| Formula | Symmetry | Case | Method | Remark | Result |
|---|---|---|---|---|---|
| transformation of HF plus GeHF$_{3}$ into GeF$_{4}$ plus H$_{2}$ under aqueous conditions | - | undissociated species, c = 1 mol/L, pure H2O as implicit solvent only | PBE0-D3(BJ)/SMD//B3LYP-D4 | checked against only a few measurements; the continuum hydrates HF too weakly | reaction Gibbs energy Δ$_{r}$G at 25 °C 17.9 kJ mol⁻¹ |
| amorphous Si3N4 with 4.3 NH2 and 4.3 NH per nm² | - | pivalic acid adsorbed, 1.16 nm² cell | transition-state theory on rev-vdW-DF2//r2SCAN+rVV10 | not checked against measurements; one patch of a glass that a learned potential made; the slab has a lower form | Arrhenius activation energy E$_{a}$,des for desorption of the intact molecule, T = 250 °C 0.93 eV; log10 k$_{des}$ (k$_{des}$ in s⁻¹) for desorption of the intact molecule at 150 °C 6.8; log10 k$_{des}$ (k$_{des}$ in s⁻¹) for desorption of the intact molecule at 250 °C 8.9; log10 k$_{des}$ (k$_{des}$ in s⁻¹) for desorption of the intact molecule at 350 °C 10.4; log10 k$_{des}$ (k$_{des}$ in s⁻¹) for desorption of the intact molecule at 450 °C 11.4 |
| c-elemental silicon | - | Sc at a substitutional site ($\mathrm{Sc_{Si}}$), charge-state-specific ground-state geometry | HSE06 | - | formation energy relative to the unstrained crystal at -1.5% hydrostatic volume strain, defect charge 0 111 meV; formation energy relative to the unstrained crystal at +1.5% hydrostatic volume strain, defect charge 0 -120 meV; E$_{f}$(ε) − E$_{f}$(0) for charge state q = 0, biaxial strain ε = -2% in the (001) plane, most favorable orientation 114 meV; E$_{f}$(ε) − E$_{f}$(0) for charge state q = 0, biaxial strain ε = +2% in the (001) plane, most favorable orientation -248 meV; formation enthalpy change of the defect in charge state 0 with uniaxial loading along [110] to -1% strain, preferred orientation 27 meV; formation enthalpy change of the defect in charge state 0 with uniaxial loading along [110] to +1% strain, preferred orientation -57 meV |
| vacuum-separated Hf$_{0.5}$Zr$_{0.5}$O$_{2}$ (001) slab containing 6 cation planes and constructed from the non-centrosymmetric orthorhombic structure (space group Pca2_1) | - | polar axis c, Hf and Zr in alternate planes, with 1 × (3 O replaced by 2 N) on each face per 26 Å² cell, faces named by its polarization as cut | r2SCAN+rVV10 | not checked against measurements; the film left that phase as it relaxed, and what it became depends on the search | ⟨d$_{M}$–N⟩ for μ_4-N at the negative polar surface 2.16 Å; avg. N Bader charge (bound to 4 cations, negative polar face) -1.72 e; ⟨d$_{M}$–O⟩ for μ_2-O at the negative polar surface 2.03 Å; avg. O Bader charge (bound to 2 cations, negative polar face) -1.31 e |
| the reaction Ru(PhEt)(chd)* → Ru(cyclo[CH2CHCHCHCHCH])(PhEt)* + H* on Ru(0001) precovered with 5.0 H per nm² | - | 1.59 nm² cell, PhEt: ethylbenzene, chd: 1,3-cyclohexadiene | rev-vdW-DF2 | this method missed its lab check on clean surfaces' barriers; the search may have missed a lower arrangement of the layer; any barrier to entering the layer is left out | apparent activation energy relative to the gas-phase reactant -0.66 eV |
| clean Cu(111) | - | (cyclopentadienyl)tris(dimethylamido)hafnium adsorbed on a full inhibitor layer of butyl(dimethylamino)dimethylsilane (bound by SiMe2(nBu)(NMe2) → SiC8H20N* + ½ H2; 1.3 per nm²), less one molecule per cell,, surface cell area 1.48 nm², p = 10 Pa | transition-state theory on optB88-vdW//r2SCAN+rVV10 | not checked against measurements; with estimated vibrations | log10(θ) at adsorption-desorption equilibrium for the intact molecule, 250 °C, reactions ignored -2.6 |
| wurtzite gallium mononitride | P6$_{3}$mc | W at an interstitial site ($\mathrm{W_{i}}$), total magnetic moment 0 μB for q = +4 and 1 μB for q = +3, metastable configuration at q = +4 | HSE06 + one-dimensional multiphonon theory | the repulsion is overstated; depends on where the coupling is taken; such values missed their lab check badly, and real capture can be far faster | hole capture cross-section σ$_{p}$ at 300 K via direct multiphonon emission, defect charge q = +3 before capture 4.1e-22 cm²; hole capture cross-section σ$_{p}$ at 150 K via direct multiphonon emission, defect charge q = +3 before capture 6.1e-24 cm²; hole capture cross-section σ$_{p}$ at 450 K via direct multiphonon emission, defect charge q = +3 before capture 3e-21 cm²; direct multiphonon rate coefficient for hole capture at T = 300 K into the defect with initial charge q = +3 4.1e-15 cm³/s; E$_{a}$ of the hole-capture cross-section σ$_{p}$(T) around 300 K (initial charge state q = +3) 0.14 eV |
| rutile TiO$_{2}$ supercell (8 formula units) with 1 Al substituting for Ti and 1 F for O | - | space group Cm, lowest-energy configuration sampled, fully relaxed at zero pressure, a ≤ b in the parent rutile frame | r2SCAN+rVV10 | not checked against measurements | unit-cell edge length a 4.571 Å; cell length b 4.571 Å; unit cell parameter c 2.943 Å; cell volume divided by the number of formula units 30.74 Å^3; maximum absolute deviation of the lattice angles α, β, γ from 90° 0.9 deg |